Computed values

| Compound | Space group | Case | Theory | Remark | Result |
|---|---|---|---|---|---|
| YAlN2 | P4/mmm | in the unit cell of ScAlN2 | MACE-MPA-0 (machine-learned potential) | - | lowest Γ-point phonon frequency excluding acoustic modes (imaginary reported as negative) -304.8 cm⁻¹ |
| NbTiCN | R3m | - | revPBE | - | calculated Eg 0.00 eV |
| YTi4Cu3O12 | Im-3 | - | DFT-PBEsol | doubtful: the average over energy may be far from the value at the Fermi level itself, and can even change the other way | spin polarization near the Fermi level -65.71 % |
| manganese telluride | - | two-dimensional structure | r2SCAN+rVV10 | - | net magnetic moment μ 1.40 Bohr magnetons per atom |